BiCuSe₂ (Pmmn) (ε_biax = +2.4% in the (010) plane) was studied in PBE+D3(BJ) (remark: doubtful), where its direction-averaged in-plane stress σ_ip (positive for tension) equals 2.115 GPa.

Within BLYP, MnBeSeS (Pmm2) (remark: not the ground state) is found to have an atomic volume of 20.3 Å³/atom.